DFT results

4H-SiC, Cl dopant on a C site adjacent to an As dopant on a Si site, hexagonal Si site plus cubic (k) C site, M(q = +3) = 1 μ_B, M(q = +2) = 0 μ_B | DD-r²SCAN + one-dimensional multiphonon theory with HSE06 coupling (remark: the pair isn't bound at some charges; the repulsion is overstated; such values missed their lab check badly, and real capture can be far faster) | direct multiphonon capture cross-section at 300 K (hole capture at charge +2): 2.3e-22 cm²